DFT results

Compound, Symmetry, Method, Remark, Alloy formation enthalpy from the P2 parent compounds Zr₂TiMoSi₈ and Hf₂TiMoSi₈ [meV/atom]
HfZrTiMoSi₈, P2, GGA-PBEsol, doubtful: it includes the strain energy of another functional's geometry, 0.592